With PBE0-D3(BJ)/SMD//B3LYP-D4 with no outer waters, we obtain for the aqueous equilibrium [Fe(C2H3N3)(H2O)5]²⁺ + C2H3N3 ⇌ [Fe(C2H3N3)2(H2O)4]²⁺ + H2O (ligand, in any protonation state: 1,2,4-triazole) (remark: the same calculation in ωB97M-V/SMD missed its lab check; the method's mean absolute error on like measurements is 10.0 log units) a log stability constant (log₁₀ K) at 25 °C of -1.8.

With DFT-r2SCAN, we obtain for the 12 O atoms (those within 4 Å of the defect) at an O vacancy (charge +2; the missing O was bonded to 2 Ga and 2 Zn; nearest metals Ga at 2.1 Å, Zn at 2.2 Å, Zn at 2.3 Å, Ga at 2.4 Å and In at 3.4 Å) in amorphous InGaZnO4 (cooled at 3 K/ps) (remark: not checked against measurements; a learned potential made the glass; without the cell's charged background, about 0.2 eV higher per unit of positive charge) a mean initial-state chemical shift in O 1s binding energy with respect to the same sites in the defect-free host of 0.34 eV.

With DFT-r2SCAN, we obtain for an O atom (bonded to 1 Ga and 3 Zn; to 1 Ga and 2 Zn without the defect; 3.02 Å from the defect) at interstitial H (charge -1; as a hydroxyl; nearest metals Zn at 2.3 Å, Zn at 2.4 Å, Zn at 2.6 Å, Ga at 2.8 Å and Ga at 3.5 Å) in amorphous In-Ga-Zn oxide (In:Ga:Zn = 1:2:1) (remark: not checked against measurements; a learned potential made the glass; metals trap two of the electrons, and in HSE06 such forms are almost never as stable as charge +1; includes a lasting rearrangement of the glass; without the cell's charged background, about 0.2 eV higher per unit of positive charge; with the core hole its sign may differ) an initial-state oxygen 1s core-electron binding energy minus its mean value in the film without defects of -0.45 eV and an O 1s BE shift (initial state only, same atom, defective minus pristine) of 0.18 eV.

Calculations on a free-standing (001) film of 6 cation layers cut from monoclinic (P21/c) Hf0.5Zr0.5O2 (Hf and Zr in alternate planes, 2×1 cell, bare, doped with 1 Ca for Hf and 1 O vacancy per 53 Å² cell, dopants in the second cation layer at the face with the lower vacuum level before doping) with r2SCAN on r2SCAN+rVV10 geometries (remark: not checked against measurements) yield an incorporation energy per Ca dopant from rocksalt CaO, with monoclinic HfO2 as by-product of 0.635 eV per Ca and a change with doping in E_vac(high) − E_vac(low), with high and low denoting the faces as ranked before doping of -0.54 eV.

With DFT-HSE06, we obtain for scandium-site gadolinium in bixbyite scandia (substitutional on Wyckoff letter d (multiplicity 24), surrounded by 6 oxygen atoms averaging 2.12 Å away) (remark: a further charge may be stable) an only stable charge state of 0.00 e.

Calculations on an ordered monolayer of the aminosilane C8H21NSi (O-H* + R-SiMe2(NMe2) → O-SiMe2R* + HNMe2, R = butyl) on 4H-SiC(0001) surface with 1 ML OH (one per outermost Si atom) with BEEF-vdW on rev-vdW-DF2 geometries (remark: this kind of calculation missed its lab check; on the hexagonally stacked one of this polytype's two terraces; at one density or more, the reference surface relaxed to a lower form) yield an energetically most favorable coverage on a per-molecule basis (out of 2.04, 2.44 and 3.05) of 2.04 molecules/nm².

With r2SCAN ΔSCF on HSE06 geometries, we obtain for a Hf atom (bonded to 5 O at 2.03 to 2.37 Å and 1 N at 2.12 Å; bonded to the added N; 0.5 Å into the amorphous HfO2 from the interface) at an O vacancy with added N (charge -1; at the interface) in a stack of a-HfO2/a-In2O3 stack (remark: atoms' shifts narrowly missed their lab check; one small model of the interface; the frozen core made Hf's shifts 21% too large in test molecules) a ΔBE (Hf 4f, same atom, with defect minus without) of -0.64 eV.

Calculations on a C atom (bonded to H and 2 C; the higher in binding energy of 2 such) of gaseous pyridine (isolated gas-phase molecule) with all-electron r2SCAN ΔSCF on r2SCAN+rVV10 geometries yield a C 1s CLS relative to C coordinated to 4 H in an isolated CH4 molecule of 0.16 eV.